Calculated properties

According to hybrid DFT (HSE06), the vacancy–C complex (V_{N}–C_{N}) in aluminum nitride (AlN) (charge -1, spin 1/2, about Cs symmetry, nucleus: Al with 3 N at 1.90 to 1.95 Å, with the most spin, mean of 2 alike) has an e²qQ/h of ²⁷Al of 6.02 MHz, an EFG asymmetry parameter η of 0.18, a Voronoi spin population of the atom of 0.166 electrons, an atomic s spin population ρ_s (PAW sphere) of 0.018 electrons, an atomic p spin population ρ_p (PAW sphere) of 0.031 electrons and a d-projected spin magnetization within the atom's PAW sphere of 0.011 electrons.

At the DD-PBE0 on HSE06 geometries level, interstitial O next to interstitial O in α-Al2O3 (R-3c) (charge +2, spin 1, about C1 symmetry, nucleus: Al with 6 O at 1.83 to 2.00 Å, 1.86 Å from the atom with the most spin) shows an e²qQ/h of ²⁷Al of -2.83 MHz and a Voronoi spin population of the atom of -0.006 electrons.